Computed values

Formula	Symmetry	Functional	Result
Ga₂SeTe₂	Cc, no. 9	r2SCAN+rVV10	hole band mass in a direction inclined at 10° to [001] 0.22 m_e; hole effective mass at 10° from the a* axis 1.2 m_e; hole mass along the b-axis 3.3 m_e
SrAlF5	P212121	r2SCAN	hole effective mass along the a axis 4.8 m_e; hole mass along the b-axis 9.5 m_e; m*h,∥c 15 m_e
MgNiNpO6	C2/c	r2SCAN+U	hole effective mass along the a axis 3.1 m_e; hole mass along the b-axis 24 m_e
gallium monosulfide (GaS)	R3m, no. 160	r2SCAN+rVV10	mh (∥ ab) 2.5 m_e; m*h,∥c 0.21 m_e
Ca₃I₈V	R3̄m, no. 166	r2SCAN+U+rVV10	mh (∥ ab) 8.5 m_e; m*h,∥c 16 m_e
Bi₂S₆SmTl₃	C2/m, no. 12	r2SCAN+rVV10	hole band mass in a direction inclined at 6° to [001] 0.73 m_e; hole effective mass at 6° from the a* axis 0.99 m_e; hole mass along the b-axis 1.1 m_e
monoclinic lanthanum scandium borate	C2/c, no. 15	r2SCAN	hole mass along the b-axis 1.6 m_e; hole effective mass at 2° from the a axis 3.1 m_e; hole effective mass at 2° from the normal to the ab plane 6.2 m_e
Br₂Cs₂F₄Zr	I4/mmm, no. 139	r2SCAN+rVV10	mh (∥ ab) 8.0 m_e; m*h,∥c 0.39 m_e
NaMg₂(SO₃)₂(OH)·H₂O	P1̄, no. 2	r2SCAN+rVV10	hole effective mass at 2° from [111] 1.3 m_e; hole effective mass at 11° from the a axis 10 m_e; hole effective mass at 15° from [011̄] 43 m_e
Na₂Po₂Zn	Ibam, no. 72	r2SCAN+rVV10	hole mass along the b-axis 0.77 m_e; hole effective mass along the a axis 0.90 m_e; m*h,∥c 0.91 m_e
Cl₇CuRb₂	I4/mmm, no. 139	r2SCAN+rVV10	mh (∥ ab) 1.3 m_e; m*h,∥c 4.7 m_e
CaTa2N4	Cmcm	r2SCAN	m*h,∥c 0.51 m_e; hole effective mass along the a axis 0.60 m_e; hole mass along the b-axis 1.1 m_e
DMACuCl3 (C₂H₈Cl₃CuN)	P1̄, no. 2	r2SCAN+rVV10	hole effective mass along the a axis 6.9 m_e
HfTiNi2Sn2	Pm	r2SCAN	hole effective mass at 19° from the a axis 0.99 m_e; hole mass along the b-axis 1.0 m_e; hole effective mass at 19° from the normal to the ab plane 1.1 m_e
TlMnICl2	P21/m	r2SCAN+U+rVV10	m*h,∥c 0.66 m_e; hole mass along the b-axis 3.0 m_e; hole effective mass perpendicular to the bc plane 15 m_e
ordered K₀.₅Li₀.₅LaBr₄	P2/m, no. 10	r2SCAN+rVV10	hole effective mass at 5° from [101] 1.8 m_e; hole effective mass at 8° from [101̄] 6.2 m_e; hole mass along the b-axis 17 m_e